Computed values

MACE-MPA-0 (machine-learned potential) run on Mg-Au-Al compound MgAu2Al in No. 194 finished: energy of formation = -0.49 eV per atom
HSE06@PBE run on trigonal lithium niobate (11-20), 5.1 Å thick film finished: ionization potential = 7.79 eV